The Mn_Ga–F_N pair in wurtzite gallium(III) nitride (charge -1, spin 5/2, about C1 symmetry, nucleus: Mn with 3 N at 2.04 to 2.09 Å and 1 F at 2.09 Å, part of the defect and with the most spin) was studied in PBEsol on HSE06 geometries (remark: not checked against measurements), where its ⁵⁵Mn quadrupole coupling constant CQ equals 58.5 MHz.
Mn_Ti in tetragonal strontium titanium oxide in I4/mcm, No. 140 (charge -1, spin 2, about C1 symmetry, nucleus: Mn with 6 O at 1.92 to 2.10 Å, part of the defect and with the most spin) was studied in PBEsol on HSE06 geometries (remark: not checked against measurements; some of the distortion may be the host's own), where its ⁵⁵Mn quadrupole coupling constant CQ equals -46.3 MHz.
Mn_Zr in monoclinic zirconium oxide in P21/c, No. 14 (charge +2, spin 1/2, about C1 symmetry, nucleus: Mn with 6 O at 1.84 to 2.00 Å, part of the defect and with the most spin) was studied in PBEsol on HSE06 geometries (remark: not checked against measurements; the ground state is unsure; may be spin-contaminated), where its ⁵⁵Mn quadrupole coupling constant CQ equals 24.6 MHz.
Mn_Ti in anatase titania in I41/amd, No. 141 (charge 0, spin 3/2, about D2d symmetry, nucleus: Mn with 6 O at 1.89 to 1.90 Å, part of the defect and with the most spin) was studied in PBEsol on HSE06 geometries (remark: not checked against measurements), where its ⁵⁵Mn quadrupole coupling constant CQ equals -15.6 MHz.
Mn_Al in wurtzite aluminum nitride in P63mc, No. 186 (charge 0, spin 2, about C3v symmetry, nucleus: Mn with 4 N at 1.91 to 1.99 Å, part of the defect and with the most spin) was studied in r²SCAN on HSE06 geometries (remark: not checked against measurements), where its ⁵⁵Mn quadrupole coupling constant CQ equals 114 MHz.
Mn_La in hexagonal lanthanum(III) oxide (charge -1, spin 5/2, about C3v symmetry, nucleus: Mn with 4 O at 2.08 to 2.15 Å, part of the defect and with the most spin) was studied in r²SCAN on HSE06 geometries (remark: not checked against measurements), where its ⁵⁵Mn quadrupole coupling constant CQ equals 45.1 MHz.
Within HSE06 hybrid DFT, Mn_Al in sapphire (aluminium oxide) (charge -1, spin 5/2, about C3 symmetry, nucleus: Mn with 6 O at 1.99 to 2.21 Å, part of the defect and with the most spin) (remark: not checked against measurements) is found to have a ⁵⁵Mn quadrupole coupling constant CQ of 33.0 MHz and an electric field gradient asymmetry parameter of 0.00.
Within r²SCAN on HSE06 geometries, Mn on Ge's site in diamond-cubic Ge in Fd-3m (at the measured lattice, charge -2, spin 5/2, about Td symmetry, nucleus: Mn with 4 Ge at 2.45 to 2.46 Å, part of the defect and with the most spin) (remark: not checked against measurements) is found to have a ⁵⁵Mn quadrupole coupling constant CQ of 0.00 MHz.